Calculations on the initial uptake of TiBr4 with no inhibitor on clean TiN(100) vs. a-SiO2 with 4.1 OH/nm² (precursor partial pressure 10 Pa) with transition-state theory on optB88-vdW//r²SCAN+rVV10 (no better than guessing on published processes) (remark: r2SCAN+rVV10 missed its lab check on sticking probabilities; first steps on ideal surfaces, not a film's selectivity; one patch of a glass that a learned potential made; the reference surface relaxed to a lower form; the slab has a lower form; this approach missed its lab check on selectivity; uptake on SiO2 is rough; uptake on TiN(100) may be too high) yield a log10(rate on TiN(100) / rate on SiO2) at 250 °C of 2.7, a log10(rate on TiN(100) / rate on SiO2) at 400 °C of 3.1 and a log10(rate on TiN(100) / rate on SiO2) at 550 °C of 3.4.